Computed values

## tetragonal Ti2HfBa3O9 (P4mm, tetragonal), -3% axial strain along [001] at fixed cross-section
r²SCANh results
calculated smallest direct gap: 3.082 eV

## SrCa3Zn2N4 (Amm2), -0.75% biaxial strain in the (001) plane
HSE06@PBE results
calculated smallest direct gap: 1.799 eV

## 3C-carborundum, uniaxially strained by -3% along [110]
GW (G0W0@PBE) results
calculated smallest direct gap: 5.276 eV
experiment: unstrained SiC (cubic, F-43m): smallest direct gap = 6.0 eV (300 K)

## Sn2Ge2SeTe3, sheet
r²SCAN+rVV10 results
calculated smallest direct gap: 0.354 eV